Computed values

Compound  Space group  System  Theory  Remark  Reciprocal of the direction-averaged inverse hole effective mass [m0]
Mg2Zn3O5  Cm  -  PBE+D3(BJ)  doubtful: the cell isn't fully relaxed  0.699
hexagonal MoTe2  -  2D form, N = 3 layers  DFT-r2SCAN  doubtful  1.812